DFT results

PBEsol run on LaPdSb (F-43m) finished: directionally averaged hole effective mass (harmonic mean) = 0.187 m0, G_VRH = 36.86 GPa, Young's modulus E in the Hill approximation = 96.99 GPa, C11 = 153.4 GPa, C12 = 54.86 GPa
PBEsol run on ordered MgYCuAs1.5P0.5 (Cm) (remark: doubtful: the gap is so narrow that the bands may be inverted) finished: directionally averaged hole effective mass (harmonic mean) = 0.235 m0
r²SCAN run on ordered Cd0.2Hg0.2Zn0.6S (R3m) finished: directionally averaged hole effective mass (harmonic mean) = 0.478 m0
vdW-DF-cx run on In2CdF4 (I4/mmm) finished: directionally averaged hole effective mass (harmonic mean) = 0.704 m0, G_VRH = 21.16 GPa, Young's modulus E in the Hill approximation = 52.25 GPa, C11 = 75.04 GPa, C12 = 46.89 GPa
r²SCAN run on ordered GaP0.6Sb0.4 (I-4m2) finished: directionally averaged hole effective mass (harmonic mean) = 0.143 m0, G_VRH = 44.80 GPa, Young's modulus E in the Hill approximation = 110.8 GPa, C11 = 139.4 GPa, C12 = 21.91 GPa
LDA run on calcium selenogallate (I422) finished: directionally averaged hole effective mass (harmonic mean) = 0.552 m0
BEEF-vdW run on LiYPdSn (F-43m) (remark: doubtful: the gap is so narrow that the bands may be inverted) finished: directionally averaged hole effective mass (harmonic mean) = 0.236 m0
mBEEF run on Rb2Na2HgAs2 (R-3m) (remark: doubtful) finished: directionally averaged hole effective mass (harmonic mean) = 1.212 m0
TASK run on K2NaI2Br (Immm) (remark: doubtful) finished: directionally averaged hole effective mass (harmonic mean) = 2.296 m0
TASK run on Ba2GaTaO6 (Fm-3m) (remark: doubtful) finished: directionally averaged hole effective mass (harmonic mean) = 1.321 m0
r²SCAN+D3(BJ)-ATM run on CuGaC4P3N (R3m) (remark: doubtful) finished: directionally averaged hole effective mass (harmonic mean) = 2.028 m0
PBEsol run on ordered Mg0.2Cd0.8S (Imm2) finished: directionally averaged hole effective mass (harmonic mean) = 0.381 m0, max. Γ phonon freq. (computed cell) = 342.5 cm^-1